First-principles data

alpha-quartz silica (space group P3221, trigonal), H-Ga pair (H_i–Ga_Si), charge +1, spin 1/2, about C1 symmetry, nucleus: O with 2 Si at 1.59 to 1.64 Å, 2.53 Å from the atom with the most spin
functional: HSE
remark: HSE06, which gave the structure, may spread the hole too far
¹⁷O A-tensor eigenvalue of smallest magnitude: 1.65 MHz
principal component of A(¹⁷O) with the second-largest magnitude: 1.92 MHz
¹⁷O principal hyperfine coupling constant (largest in magnitude): -42.7 MHz
core spin-polarisation contribution to A_iso(¹⁷O): 12.1 MHz

monoclinic hafnia (space group P21/c, monoclinic), Ti on the Hf site, charge +1, spin 1/2, about C1 symmetry, nucleus: O with 3 Hf at 2.03 to 2.15 Å, 2.73 Å from the atom with the most spin
functional: HSE
¹⁷O A-tensor eigenvalue of smallest magnitude: -0.03 MHz
principal component of A(¹⁷O) with the second-largest magnitude: 0.14 MHz
¹⁷O principal hyperfine coupling constant (largest in magnitude): -20.8 MHz
core spin-polarisation contribution to A_iso(¹⁷O): 5.75 MHz

alpha-aluminum oxide, vacancy-Ge pair (V_Al–Ge_Al), charge 0, spin 1, about C1 symmetry, nucleus: O with 3 Al at 1.87 to 1.94 Å, with the most spin, mean of 2 alike
functional: HSE
remark: the ground state is unsure
¹⁷O A-tensor eigenvalue of smallest magnitude: 35.4 MHz
principal component of A(¹⁷O) with the second-largest magnitude: 35.6 MHz
¹⁷O principal hyperfine coupling constant (largest in magnitude): -149 MHz
core spin-polarisation contribution to A_iso(¹⁷O): 51.5 MHz

InGaZnO4 (IGZO) (space group P2/m, monoclinic), N-Al pair (N_O–Al_Zn), Ga and Zn ordered in rows, charge +1, spin 1/2, on the O site with 2 Ga and 2 Zn at a mean 2.03 Å, about Cs symmetry, nucleus: O with 2 Ga at 1.92 Å, 1 Zn at 2.03 Å and 1 Al at 2.22 Å, 2.79 Å from the atom with the most spin
functional: HSE
¹⁷O A-tensor eigenvalue of smallest magnitude: -11.0 MHz
principal component of A(¹⁷O) with the second-largest magnitude: -11.0 MHz
¹⁷O principal hyperfine coupling constant (largest in magnitude): -24.4 MHz
core spin-polarisation contribution to A_iso(¹⁷O): 3.33 MHz

m-zirconium dioxide, Sb on the Zr site, charge 0, spin 1/2, about C1 symmetry, nucleus: O with 3 Zr at 2.15 to 2.23 Å and 1 Sb at 2.30 Å, 2.3 Å from the atom with the most spin
functional: HSE
remark: this charge is never the stable one
¹⁷O A-tensor eigenvalue of smallest magnitude: -74.6 MHz
principal component of A(¹⁷O) with the second-largest magnitude: -74.9 MHz
¹⁷O principal hyperfine coupling constant (largest in magnitude): -133 MHz
core spin-polarisation contribution to A_iso(¹⁷O): 15.4 MHz

cubic indium(III) oxide, Ca on the In site, charge +1, spin 1, on the In site with 6 O at a mean 2.18 Å, about Ci symmetry, nucleus: O with 4 In at 2.12 to 2.25 Å, 2.73 Å from the atom with the most spin, mean of 2 alike
functional: HSE
remark: a lower, rearranged state exists
¹⁷O A-tensor eigenvalue of smallest magnitude: 3.78 MHz
principal component of A(¹⁷O) with the second-largest magnitude: 4.04 MHz
¹⁷O principal hyperfine coupling constant (largest in magnitude): -18.2 MHz
core spin-polarisation contribution to A_iso(¹⁷O): 6.35 MHz

HfSiO4 (hafnium silicate) (space group I41/amd, tetragonal), O vacancy, charge -3, spin 1/2, about Cs symmetry, nucleus: O with 1 Si at 1.77 Å and 2 Hf at 2.09 to 2.20 Å, 3.76 Å from the atom with the most spin
functional: HSE
remark: the state is in doubt
¹⁷O A-tensor eigenvalue of smallest magnitude: -0.93 MHz
principal component of A(¹⁷O) with the second-largest magnitude: 3.40 MHz
¹⁷O principal hyperfine coupling constant (largest in magnitude): 4.11 MHz
core spin-polarisation contribution to A_iso(¹⁷O): 0.81 MHz

ZnO (zinc oxide), Zn vacancy, charge -1, spin 1/2, about Cs symmetry, nucleus: O with 3 Zn at 2.00 to 2.01 Å, with the most spin
functional: HSE
¹⁷O A-tensor eigenvalue of smallest magnitude: 69.1 MHz
principal component of A(¹⁷O) with the second-largest magnitude: 69.3 MHz
¹⁷O principal hyperfine coupling constant (largest in magnitude): -305 MHz
core spin-polarisation contribution to A_iso(¹⁷O): 108 MHz